{"compound": "TaSeBr", "space_group": "C2/m", "method": "linear response in PBEsol", "electron-phonon coupling parameter λel-ph": 0.76}